| formula | system | theory | EA [eV] |
|---|---|---|---|
| half-Heusler YNiBi | (100) surface, terminated by a half-occupied layer of Ni over YBi, from the bulk band edges | hybrid DFT (HSE06) | 3.30 |